Simulation summary

We ran GGA-PBE on orthorhombic Fe2Pd [Immm] and found that its calculated energy gap is 0.00 eV.
We ran GGA-PBE on tetragonal O4TiV [I-4m2] (12 GPa) and found that its volume per atom is 10.5 Å³ per atom.
We ran GGA-PBEsol on Rb2LiTe3 [Cmcm] and found that its volume per atom is 41.1 Å³ per atom.
We ran optB88-vdW on monoclinic Mo2Se6Te2TiW [Cm] (ε_biax = -0.5% in the (100) plane) and found that its electronic density of states near the Fermi level (within about 0.4 eV) is 0.358 states/eV per atom.
We ran AM05 on trigonal N2NbV [P3m1] (ε_biax = +0.5% in the (0001) plane) and found that its electronic density of states near the Fermi level (within about 0.2 eV) is 0.392 states/eV per atom.
When hexagonal palladium silicide [P6_3/mmc] (3 GPa) is calculated with SCAN, the calculated energy gap is 0.00 eV. Measurements on Pd2Si (P-62m) at ambient pressure find a band gap of 0 eV (a metal, no gap).
We ran GGA-PBE on LaScAl2O6 [P-3m1] (+1% biaxial strain in the (10-10) plane) and found that its calculated minimum direct band gap is 3.764 eV.
When monoclinic Mo3NbTa [Cm] (uniaxial [010] strain of +1%) is calculated with rev-vdW-DF2, the electronic density of states near the Fermi level (within about 0.2 eV) is 0.547 states/eV per atom, the E(ε) − E(0) is 1.731 meV/atom and the uniaxial stress σ (positive in tension) is 3.254 GPa.
We ran MACE-MPA-0 (machine-learned potential) on monoclinic Nb2O8TiV [Cm] (uniaxial [010] strain of +1.5%) and found that its E(ε) − E(0) is 1.442 meV/atom and its uniaxial stress σ (positive in tension) is 2.285 GPa.
We ran GGA-PBE on MgZnTe2 [P-4m2] and found that its formation energy per atom is -0.66 eV per atom.
When monoclinic Al3Ga3NP5 [Cm] (uniaxial [010] strain of +3%) is calculated with PBE0@PBE, the calculated minimum direct band gap is 1.224 eV.
We ran MACE-MPA-0 (machine-learned potential) on trigonal Ga2Ge2Te5 [P-3m1] (remark: doubtful: it includes the strain energy of another functional's geometry) and found that its formation energy per atom is -0.16 eV per atom.